[r²SCAN ΔSCF on r²SCAN+rVV10 geometries] hydroxylated bixbyite In2O3(111) surface with 3.4 bridging OH groups per nm², surface In atom (bonded to 5 O; 1.3 Å below the adsorbate-free surface's top heavy atom) beside reacted SiMe3Cl (split into C3H9Si (on O) and Cl (on In)), adsorbed at a surface density of 0.56 × 10¹⁴ per cm² (remark: its lab check passed, but had no case like this; other products may be lower): core-level In 3d5/2 binding-energy shift (relative to the substrate's own line) = 0.26 eV, initial-state part of the In 3d5/2 shift (relative to the substrate's own line) = 0.18 eV, final-state (screening) part of the In 3d5/2 shift (relative to the substrate's own line) = 0.08 eV